{"compound": "BaFe2Se3", "space_group": "No. 63", "method": "DFT-LDA", "density of states within about 0.4 eV of the Fermi energy [states/eV per atom]": 0.677}
{"compound": "InAl4PN6", "space_group": "P3m1", "method": "DFT (PBEsol)", "density of states within about 0.4 eV of the Fermi energy [states/eV per atom]": 0.081}
{"compound": "Sn3Pb3C4Ge2", "space_group": "P3m1", "method": "DFT-LDA", "density of states within about 0.4 eV of the Fermi energy [states/eV per atom]": 0.254}
{"compound": "CoIn3", "space_group": "P42/mnm", "method": "DFT (PBE)", "density of states within about 0.4 eV of the Fermi energy [states/eV per atom]": 0.482}
{"compound": "Ru2Rh3CoAl6", "space_group": "No. 47", "system": "under uniaxial strain of -3% in the [001] direction", "method": "DFT (PBE)", "density of states within about 0.4 eV of the Fermi energy [states/eV per atom]": 0.333, "ΔE vs. the undeformed cell [meV/atom]": 11.15, "uniaxial stress (tension positive) [GPa]": -8.956}
{"compound": "Pt4Bi7Sb", "space_group": "No. 146", "system": "under +5.4% shear between [1-100] and [11-20]", "method": "r2SCAN meta-GGA", "density of states within about 0.4 eV of the Fermi energy [states/eV per atom]": 0.341}
{"compound": "HgBa2Ca2Pd3O8", "space_group": "No. 123", "method": "DFT (PBEsol)", "remark": "doubtful", "density of states within about 0.4 eV of the Fermi energy [states/eV per atom]": 0.245}
{"compound": "MnMoN2", "space_group": "P-6m2", "system": "+1% biaxial strain in the (11-20) plane", "method": "DFT (PBEsol)", "density of states within about 0.4 eV of the Fermi energy [states/eV per atom]": 0.466, "highest spin magnetic moment among all atomic sites [μ_B]": 2.074, "ΔE vs. the undeformed cell [meV/atom]": 3.952, "average in-plane stress (σxx + σyy)/2 (tensile > 0) [GPa]": 6.734}
{"compound": "SnGe3Si2Sb8", "space_group": "Pm", "method": "DFT-LDA", "density of states within about 0.4 eV of the Fermi energy [states/eV per atom]": 0.300}
{"compound": "HfZr2NbO8", "space_group": "No. 115", "system": "biaxially strained by +1.5% in the (001) plane, cell otherwise fixed", "method": "r2SCAN meta-GGA", "remark": "doubtful: the average over energy may be far from the value at the Fermi level itself, and can even change the other way", "density of states within about 0.4 eV of the Fermi energy [states/eV per atom]": 0.247}
{"compound": "CsMn2P2", "space_group": "No. 139", "system": "without spin polarization", "method": "DFT (PBEsol)", "density of states within about 0.4 eV of the Fermi energy [states/eV per atom]": 1.367, "energy referenced to the solution from a ferromagnetic initial guess [meV per Mn atom]": 218.6}
{"compound": "FeSO4", "space_group": "Cmcm", "system": "on the lattice of FeSeO4", "method": "DFT (PBEsol)", "remark": "doubtful", "density of states within about 0.4 eV of the Fermi energy [states/eV per atom]": 0.446, "spin polarisation near the Fermi level [%]": -28.24}